1. the gas-phase dissociative ionization e⁻ + GeBr2 → GeBr + Br⁺ + 2 e⁻: ωB97M-V//ωB97X-D3(BJ) (remark: not checked against measurements) minimum energy thermochemically required for the reaction at 0 K 15.05 eV
2. interstitial O at the coincidence interface of Al-terminated θ-CuAl2(001) with TiN(001), A = 0.72 nm² per solute, coincidence lattice of 1:4 surface meshes, azimuthal rotation 0°, TiN strained by 0.3% and 0.3%: r2SCAN (remark: not checked against measurements; an idealized interface, with no sites tried inside the TiN) free-surface segregation energy from an interstitial site in bulk CuAl2 (negative if bound), solute on the CuAl2 fracture surface -0.59 eV